First-principles data

crystal	space group	system	experiment	functional	remark	result
KMn4Ir2As2	P4/mmm	-	-	r2SCAN meta-GGA	-	mean atomic volume 18.4 Å3/atom
BiCuS	P1	(001) surface	-	the study of adsorption in HSE06 (starting from r2SCAN's structures)	-	ΔE_ads(HCOO) at the HSE06 level -0.67 eV
Ac3Ni4Rh2B6C3	#139	(116) face, nonmagnetic calculation	-	DFT (PBEsol)	-	vacuum work function 3.43 eV
Cu12Cd6Sb2Si5Te11S12	#1	-	-	r2SCANh	-	E_f -0.39 eV/atom
ScSn2	P6222	(11-20) surface	-	r2SCAN meta-GGA	-	surface formation energy 0.82 J/m^2
BiAsTe3	Fdd2	-	-	HSE06 hybrid DFT	-	calculated direct gap Eg^dir 0.77 eV
Ni4Pt2In2N	#123	(001) face, nonmagnetic calculation	-	r2SCAN meta-GGA	-	surface formation energy 1.26 J/m^2
PdAuBi3	#11	-	-	r2SCAN meta-GGA	-	E_f -0.08 eV/atom
zinc-blende AlAs	F-43m	(110) surface	AlAs (F-43m): ionisation energy = 6 eV	r2SCAN+rVV10	-	VBM depth below vacuum 5.63 eV
TlBaPtTaO6	#216	-	-	r2SCAN meta-GGA	-	mean atomic volume 13.1 Å3/atom
Zr6Pd16Ga7	#225	(331) face	-	r2SCAN meta-GGA	-	surface formation energy 1.63 J/m^2
Sr2YSbO6	Fm-3m	-	-	r2SCANh	-	calculated direct gap Eg^dir 5.54 eV; mass density 5.63 g/cc
Ti6Fe7Al16	#225	-	-	r2SCAN meta-GGA	-	average vacancy-set energy 1.49 eV
Hf5O2N5	#12	-	-	r2SCAN meta-GGA	-	calculated energy band gap 0.00 eV
Sr3Cu2O6	#139	-	-	r2SCAN meta-GGA	the crystal is unstable	O2 release energy -0.51 eV per molecule
MgPt3	P63/mmc	-	-	r2SCAN meta-GGA	-	mass density 16.59 g/cc; E_hull (compound itself excluded from the hull) 47 meV per atom; E_coh 5.27 eV/atom; N(EF) 0.74 per eV per atom
K2NaSrCaY3Mn4O16	P-1	-	-	r2SCAN meta-GGA	-	E_hull (compound itself excluded from the hull) 35 meV per atom
Ta9Au2	#139	(110) face	-	r2SCAN meta-GGA	-	surface formation energy 2.43 J/m^2
PdAg	R-3m	(0001) surface, sites: 1	-	RPA, on RPBE's structures	-	RPA adsorption energy of OH 0.63 eV
Ca3ZnFe12Ti16O48	#8	-	-	r2SCAN+U	-	mass density 4.73 g/cc; E_hull (compound itself excluded from the hull) 49 meV per atom
Na14Cd3Sb4O20	#1	-	-	a learned potential, on a structure that the potential relaxed and DFT didn't	-	MLIP-relaxed volume (no DFT relaxation) 12.07 Å3/atom; MLIP formation energy (MLIP-relaxed structure, no DFT relaxation) -1.786 eV/atom; ML-potential decomposition energy (negative if stable, structure relaxed by the potential and not by DFT) 15 meV per atom
MnAs4O7	#1	neutral missing oxygen atom, O-rich chemical potentials	-	r2SCAN+U	-	formation energy 3.16 eV
Y3AgCu2Se6	#157	-	-	r2SCAN meta-GGA	-	hydrogenic donor ionization energy ED 81.4 meV; hydrogenic donor radius 5.9 angstrom; static dielectric constant for point-charge screening 15.0
TlMg6Zn7Te7Se7	R3	(10-11) surface	-	r2SCAN meta-GGA	may be polar	surface formation energy 0.50 J/m^2